Calculated properties

r²SCAN gives an O atom (bonded to 1 Ga and 3 Zn; 3.05 Å from the defect) at an O vacancy (charge 0; the missing O was bonded to 1 Ga and 2 Zn; nearest metals Ga at 1.4 Å, Zn at 1.8 Å, Zn at 1.9 Å, Ga at 2.9 Å and Ga at 3.0 Å) in non-crystalline InGaZnO4 formed by cooling at 3 kelvin per picosecond (remark: such values missed their lab check; a learned potential made the glass) a nuclear quadrupole coupling constant C_Q of ¹⁷O of 2.09 MHz and an EFG tensor asymmetry of 0.35.

HSE06 on r2SCAN geometries predicts that an O atom (bonded to 1 In and 3 Zn; 3.53 Å from the defect) at an O vacancy holding two H (charge +2; as one H on metal and a hydroxyl; the missing O was bonded to 2 In and 2 Zn; nearest metals Zn at 1.8 Å, Zn at 2.3 Å, In at 2.5 Å, In at 2.6 Å and Zn at 2.8 Å) in a-In-Zn-O (cation ratio In:Zn = 1:3) (remark: such values missed their lab check; a learned potential made the glass) has a nuclear quadrupole coupling constant C_Q of ¹⁷O of -2.72 MHz.

HSE06 on r2SCAN geometries predicts that an O atom (bonded to 4 In; 3.89 Å from the defect) at an O vacancy (charge 0; the missing O was bonded to 3 In; nearest metals In at 1.7 Å, In at 1.8 Å, In at 2.8 Å, In at 3.3 Å and In at 3.7 Å) in a-In-Zn-O (cation ratio In:Zn = 2:1) (remark: such values missed their lab check; a learned potential made the glass) has a nuclear quadrupole coupling constant C_Q of ¹⁷O of -3.22 MHz.

r²SCAN predicts that an O atom (bonded to 3 In and 1 Zn at 2.06 to 2.29 Å) in a-In–Ga–Zn–O with cation ratio In:Ga:Zn = 3:1:1 (quenched sample no. 2, free of defects) (remark: such values missed their lab check; a learned potential made the glass) has a nuclear quadrupole coupling constant C_Q of ¹⁷O of 3.09 MHz and an EFG tensor asymmetry of 0.42.

r²SCAN gives an O atom (bonded to 2 In and 2 Zn; 3.12 Å from the defect) at interstitial H (charge +1; as a hydroxyl; nearest metals Zn at 2.4 Å, In at 2.5 Å, Ga at 2.6 Å, Ga at 2.9 Å and In at 2.9 Å) in amorphous In-Ga-Zn oxide (In:Ga:Zn = 3:1:2) (remark: such values missed their lab check; a learned potential made the glass; includes a lasting rearrangement of the glass) a nuclear quadrupole coupling constant C_Q of ¹⁷O of 3.76 MHz and an EFG tensor asymmetry of 0.46.

LAK on r2SCAN geometries gives an O atom (neighbours Zn at 2.05 Å (which has 4 O), In at 2.15 Å (6 O), In at 2.17 Å (6 O), In at 2.20 Å (3 O); 3.39 Å from the defect) at an O vacancy (charge 0; the missing O was bonded to 1 In and 2 Ga; nearest metals In at 1.5 Å, Ga at 1.7 Å, Ga at 2.8 Å, Zn at 3.2 Å and Zn at 3.3 Å) in a-In–Ga–Zn–O with cation ratio In:Ga:Zn = 2:1:1 (remark: such values missed their lab check; a learned potential made the glass) a nuclear quadrupole coupling constant C_Q of ¹⁷O of 2.58 MHz and an EFG tensor asymmetry of 0.72.

HSE06 on r2SCAN geometries predicts that an O atom (bonded to 2 Ga and 1 Zn at 1.84 to 1.94 Å) (the higher in coupling of 2 such) in a-In–Ga–Zn–O with cation ratio In:Ga:Zn = 1:2:1 (quenched sample no. 4, free of defects) (remark: such values missed their lab check; a learned potential made the glass) has a nuclear quadrupole coupling constant C_Q of ¹⁷O of 5.62 MHz.

LAK on r2SCAN geometries predicts that an O atom (neighbours Ga at 1.95 Å (which has 4 O), In at 2.08 Å (6 O), In at 2.12 Å (5 O), Zn at 2.43 Å (4 O); 2.47 Å from the defect) at interstitial H (charge -1; as H on metal; nearest metals Zn at 1.7 Å, Ga at 1.7 Å, Zn at 2.9 Å, Zn at 3.0 Å and In at 3.3 Å) in a-In–Ga–Zn–O with cation ratio In:Ga:Zn = 1:1:2 (remark: such values missed their lab check; a learned potential made the glass; usually not the lowest form at this charge; includes a lasting rearrangement of the glass) has a nuclear quadrupole coupling constant C_Q of ¹⁷O of 3.02 MHz and an EFG tensor asymmetry of 0.52.

LAK on r2SCAN geometries gives an O atom (bonded to 2 In and 1 Ga; 3.26 Å from the defect) at an O vacancy holding one H (charge +1; as H on metal; the missing O was bonded to 2 In and 1 Ga; nearest metals Ga at 1.7 Å, In at 2.1 Å, In at 2.8 Å, Ga at 3.1 Å and Ga at 3.2 Å) in a-In-Ga-O (cation ratio In:Ga = 1:1) (remark: such values missed their lab check; a learned potential made the glass) a nuclear quadrupole coupling constant C_Q of ¹⁷O of 4.83 MHz.

r²SCAN predicts that an O atom (bonded to 3 Ga; 3.78 Å from the defect) at interstitial H (charge +1; as a hydroxyl; nearest metals Zn at 2.5 Å, In at 2.7 Å, Zn at 2.8 Å, Ga at 3.0 Å and Zn at 3.0 Å) in amorphous In-Ga-Zn oxide (In:Ga:Zn = 1:3:2) (remark: such values missed their lab check; a learned potential made the glass) has a nuclear quadrupole coupling constant C_Q of ¹⁷O of 5.11 MHz and an EFG tensor asymmetry of 0.25.

r²SCAN gives an O atom (bonded to 1 In and 2 Zn; to 2 In and 2 Zn without the defect; 2.02 Å from the defect) at interstitial H (charge -1; as a hydroxyl; nearest metals Zn at 2.4 Å, Ga at 2.5 Å, Zn at 3.0 Å, In at 3.2 Å and Ga at 3.3 Å) in a-In–Ga–Zn–O with cation ratio In:Ga:Zn = 4:2:3 (remark: such values missed their lab check; a learned potential made the glass; it may ionize in a larger cell; metals trap two of the electrons, and in HSE06 such forms are almost never as stable as charge +1; includes a lasting rearrangement of the glass; the sign means little, as η is near 1) a nuclear quadrupole coupling constant C_Q of ¹⁷O of 3.01 MHz and an EFG tensor asymmetry of 0.90.

r²SCAN predicts that an O atom (neighbours Zn at 1.89 Å (which has 4 O), Zn at 1.89 Å (4 O), In at 2.03 Å (5 O); 2.69 Å from the defect) at an O vacancy holding one H (charge +1; as H on metal; the missing O was bonded to 1 In and 3 Zn; nearest metals Zn at 1.6 Å, Zn at 2.3 Å, In at 2.3 Å, Zn at 2.9 Å and Zn at 3.6 Å) in amorphous In-Zn oxide (In:Zn = 1:2) (remark: such values missed their lab check; a learned potential made the glass; includes a lasting rearrangement of the glass) has a nuclear quadrupole coupling constant C_Q of ¹⁷O of 5.40 MHz and an EFG tensor asymmetry of 0.24.

HSE06 on r2SCAN geometries gives an O atom (bonded to 1 In and 3 Zn; 3.78 Å from the defect) at interstitial H (charge +1; as a hydroxyl; nearest metals Zn at 2.2 Å, Zn at 2.3 Å, In at 2.7 Å, In at 2.7 Å and In at 2.8 Å) in a-In–Ga–Zn–O with cation ratio In:Ga:Zn = 4:1:1 (remark: such values missed their lab check; a learned potential made the glass; includes a lasting rearrangement of the glass) a nuclear quadrupole coupling constant C_Q of ¹⁷O of -2.12 MHz.

HSE06 on r2SCAN geometries gives an O atom (bonded to 3 In; 3.77 Å from the defect) at interstitial H (charge -1; as a hydroxyl; nearest metals In at 2.6 Å, Ga at 2.7 Å, In at 2.7 Å, In at 2.7 Å and In at 2.8 Å) in a-In–Ga–Zn–O with cation ratio In:Ga:Zn = 10:1:1 (remark: such values missed their lab check; a learned potential made the glass; it may ionize in a larger cell; metals trap two of the electrons, and in HSE06 such forms are almost never as stable as charge +1) a nuclear quadrupole coupling constant C_Q of ¹⁷O of 4.74 MHz.

r²SCAN predicts that an O atom (bonded to 3 In and 1 Ga; 2.76 Å from the defect) at interstitial H (charge -1; as a hydroxyl; nearest metals In at 2.7 Å, In at 2.7 Å, In at 2.7 Å, Ga at 2.8 Å and In at 3.2 Å) in a-In-Ga-O (cation ratio In:Ga = 3:1) (remark: such values missed their lab check; a learned potential made the glass; metals trap two of the electrons, and in HSE06 such forms are almost never as stable as charge +1; includes a lasting rearrangement of the glass) has a nuclear quadrupole coupling constant C_Q of ¹⁷O of 2.63 MHz and an EFG tensor asymmetry of 0.30.

HSE06 on r2SCAN geometries predicts that an O atom (neighbours Zn at 1.90 Å (which has 4 O), Zn at 2.00 Å (4 O), Zn at 2.00 Å (3 O), In at 2.37 Å (6 O); 3.14 Å from the defect) at interstitial H (charge -1; as H on metal; nearest metals Zn at 1.7 Å, Zn at 1.9 Å, Zn at 2.3 Å, Zn at 2.6 Å and Zn at 3.1 Å) in amorphous In-Zn oxide (In:Zn = 1:5) (remark: such values missed their lab check; a learned potential made the glass; usually not the lowest form at this charge) has a nuclear quadrupole coupling constant C_Q of ¹⁷O of 5.74 MHz and an EFG tensor asymmetry of 0.24.

LAK on r2SCAN geometries predicts that an O atom (bonded to 3 Ga; to 2 Ga without the defect; 3.04 Å from the defect) at an O vacancy (charge 0; the missing O was bonded to 3 Ga; nearest metals Ga at 1.7 Å, Ga at 1.9 Å, Ga at 3.1 Å, Ga at 3.2 Å and Ga at 3.7 Å) in non-crystalline Ga2O3 (remark: such values missed their lab check; a learned potential made the glass; includes a lasting rearrangement of the glass) has a nuclear quadrupole coupling constant C_Q of ¹⁷O of -4.90 MHz.

HSE06 on r2SCAN geometries predicts that an O atom (bonded to 2 In and 1 Ga at 1.91 to 2.11 Å) in a-In–Ga–Zn–O with cation ratio In:Ga:Zn = 3:2:1 (quenched sample no. 1, free of defects) (remark: such values missed their lab check; a learned potential made the glass) has a nuclear quadrupole coupling constant C_Q of ¹⁷O of 6.32 MHz.

LAK on r2SCAN geometries predicts that an O atom (bonded to 1 In, 2 Ga and 1 Zn; 2.77 Å from the defect) at an O vacancy holding one H (charge +1; as H on metal; the missing O was bonded to 1 Ga and 2 Zn; nearest metals Ga at 1.9 Å, Zn at 2.0 Å, Zn at 2.3 Å, In at 3.0 Å and Ga at 3.4 Å) in a-In–Ga–Zn–O with cation ratio In:Ga:Zn = 5:1:3 (remark: such values missed their lab check; a learned potential made the glass) has a nuclear quadrupole coupling constant C_Q of ¹⁷O of 3.31 MHz.

HSE06 on r2SCAN geometries gives an O atom (bonded to 1 In and 3 Zn; 2.80 Å from the defect) at interstitial H (charge -1; as a hydroxyl; nearest metals Zn at 2.5 Å, Zn at 2.5 Å, Zn at 2.6 Å, Zn at 2.8 Å and Zn at 3.0 Å) in a-In–Ga–Zn–O with cation ratio In:Ga:Zn = 1:3:6 (remark: such values missed their lab check; a learned potential made the glass; it may ionize in a larger cell; metals trap two of the electrons, and in HSE06 such forms are almost never as stable as charge +1; the sign means little, as η is near 1) a nuclear quadrupole coupling constant C_Q of ¹⁷O of -2.09 MHz.

r²SCAN predicts that an O atom (bonded to 3 Ga; 2.51 Å from the defect) at an O vacancy (charge 0; the missing O was bonded to 2 Ga and 1 Zn; nearest metals Ga at 1.6 Å, Ga at 1.8 Å, Zn at 2.5 Å, Ga at 3.0 Å and Ga at 3.3 Å) in amorphous Ga-Zn oxide (Ga:Zn = 5:1) (remark: such values missed their lab check; a learned potential made the glass) has a nuclear quadrupole coupling constant C_Q of ¹⁷O of 4.19 MHz and an EFG tensor asymmetry of 0.69.